a-Ge-Se-Si (40 at.% Se and 17 at.% Si, balance Ge) was studied in r2SCAN+rVV10 (remark: a learned potential made the glass; this method failed its lab check; its conductivities tend to be low), where its AF thermal conductivity at 100 K equals 0.195 W/mK, its AF thermal conductivity at 150 K equals 0.212 W/mK, its AF thermal conductivity at 200 K equals 0.220 W/mK, its AF thermal conductivity at 250 K equals 0.224 W/mK, its AF thermal conductivity at 400 K equals 0.228 W/mK and its AF thermal conductivity at 500 K equals 0.229 W/mK. Within r2SCAN+rVV10, a-Se-Ge-Te-Sb (30 at.% Ge, 18 at.% Te and 15 at.% Sb, balance Se) (remark: a learned potential made the glass) is found to have a material density of 5.093 g cm⁻³, a Young's modulus of 23.176 GPa, a mean coordination number of 2.773, a mean bond distance of 2.591 Å and an E_form of -0.090 eV atom⁻¹. Within r2SCAN+rVV10, amorphous Ta73Al27 oxide (remark: a learned potential made the glass) is found to have a material density of 6.726 g cm⁻³, a Young's modulus of 93.175 GPa, an average coordination number of the cations of 5.286, a mean bond distance of 1.915 Å and an E_form of -3.051 eV atom⁻¹. C on Si's site in amorphous Si2N2O was studied in HSE06 hybrid DFT (remark: this method missed its lab check in oxides; a learned potential made the glass; often inside a band), where its std. dev. over sites, vertical level vs. VBM, -1 → -2 equals 0.47 eV. Within r2SCAN+rVV10, a-IGO (Ga:In = 95:5) (remark: a learned potential made the glass) is found to have a material density of 5.36 g cm⁻³. amorphous tin aluminum indium oxide (Sn0.45Al0.28In0.27O1.725) was studied in r2SCAN+rVV10 (remark: a learned potential made the glass; this method failed its lab check; its conductivities tend to be low), where its AF thermal conductivity at 600 K equals 0.948 W/mK. a-IGTO (Sn:Ga:In = 71:15:14) was studied in r2SCAN+rVV10 (remark: a learned potential made the glass; this method failed its lab check; its conductivities tend to be low), where its AF thermal conductivity at 600 K equals 0.927 W/mK. Within r2SCAN meta-GGA, amorphous Si51Y42Sc7 oxynitride with 27% N (remark: a learned potential made the glass) is found to have a calculated E_gap (incl. tail states) of 3.572 eV. a-S-Ge (16 at.% Ge, balance S) was studied in r2SCAN meta-GGA (remark: a learned potential made the glass), where its static dielectric constant ε0 equals 5.140. Within r2SCAN+rVV10, a-Ge-Se-S-As (31 at.% Se, 12 at.% S and 11 at.% As, balance Ge) (remark: a learned potential made the glass; this method failed its lab check; its conductivities tend to be low) is found to have an AF thermal conductivity at room temperature of 0.208 W/mK and a thermal diffusivity at room temperature of 0.137 mm²/s. Within r2SCAN+rVV10, amorphous tantalum hafnium aluminum zirconium oxide (Ta0.4Hf0.28Al0.16Zr0.16O2.12) (remark: a learned potential made the glass; this method failed its lab check; its conductivities tend to be low) is found to have an AF thermal conductivity at 100 K of 0.372 W/mK, an AF thermal conductivity at 150 K of 0.519 W/mK, an AF thermal conductivity at 200 K of 0.632 W/mK, an AF thermal conductivity at 250 K of 0.716 W/mK, an AF thermal conductivity at 400 K of 0.860 W/mK and an AF thermal conductivity at 500 K of 0.907 W/mK. amorphous Ge45Se55 was studied in r2SCAN+rVV10 (remark: a learned potential made the glass), where its harmonic heat capacity at 100 K equals 0.228 J/g·K, its harmonic heat capacity at 150 K equals 0.272 J/g·K, its harmonic heat capacity at 200 K equals 0.294 J/g·K, its harmonic heat capacity at 250 K equals 0.305 J/g·K, its harmonic heat capacity at room temperature equals 0.311 J/g·K and its harmonic heat capacity at 400 K equals 0.318 J/g·K.